First-principles data

paraelectric SbSI in Pnma / HSE / calculated minimum direct band gap 2.43 eV [expt.: smallest direct gap 1.88 eV (paraelectric, along c, 298 K, E parallel to c, absorption edge)]
Sr2LaF7 in I4 / r²SCAN / ΔH_f -4.33 eV per atom
HfSiTe4 in Cmc21 / HSE06+D3 / volume per atom 26.5 Å³/atom
Ba2PtIrN2 in #123 / r2SCAN, harmonic / frequency of the lowest-lying optic mode at the Brillouin-zone centre (r²SCAN, imaginary taken as negative) 49 cm^-1 / frequency of the top phonon branch at Γ at the r2SCAN level, ignoring LO-TO splitting 889 cm^-1 / lowest cell-doubling phonon frequency (r2SCAN, negative if imaginary) 36 cm^-1 / max. imag. phonon freq. (r2SCAN, listed as negative, 0 if none) 0 cm^-1 / highest r2SCAN phonon frequency 955 cm^-1 / first moment of the normalized r2SCAN phonon density of states 252 cm^-1
PtGeTe in #198 / r2SCAN+D4 / minimum energy spacing between the highest and second-highest valence bands near the band edge 0.52 eV / hole effective mass in the lightest direction 0.22 m0 / m_h* along the heaviest direction 0.22 m0 / VB1–VB2 splitting at the VBM 0.77 eV / n-type Fermi surface complexity factor N_v*K* 4.7
Ir4Zn3Ge in #229 / PBEsol, quasi-harmonic to first order / mean linear thermal expansivity at room temperature calculated with the PBEsol functional 9.9 ppm/°C / linear thermal expansivity α averaged from 300 K to 1000 K using the PBEsol functional 10.3 ppm/°C / PBEsol Grüneisen parameter γ at room temperature 2.45 / PBEsol temperature derivative of pressure at constant volume at room temperature 7.18 MPa/K
LiLuTl2 in #225 / r²SCAN / K_0 50 GPa / shear modulus 25 GPa / Young's modulus 65 GPa
Ti2Ta2S5 in #160 / r2SCAN+D4 / calculated density 6.95 g/cm^3 / signed distance to the hull of all other phases (positive above) 67 meV/atom / density of states at the Fermi energy 0.30 per eV per atom
ZrTeS in P-3m1 / GGA-PBEsol / electrical resistivity due to phonon scattering at room temperature along the least resistive direction 50.84 μΩ·cm / maximum-to-minimum directional resistivity ratio 12.01 / ρ_ph(77 K) from Ziman's resistivity formula 12.82 μΩ·cm / phonon-limited TCR at room temperature 0.36 % per K / electron mean free time in the Drude model at room temperature 8.5 fs / DFT-PBEsol intraband plasma frequency 2.81 eV
FeNiP4 in P21 / r2SCAN+rVV10 / volume per atom 13.1 Å³/atom
FeInO3 in #160 / r²SCAN / max. atomic moment 3.68 Bohr magnetons / volume magnetization μ_0M 0.00 T / energy by which FM order is favored over the best competing order -283 meV per magnetic atom
Sm3AgSnS7 in P63 / r²SCAN / low-frequency dielectric constant 15.6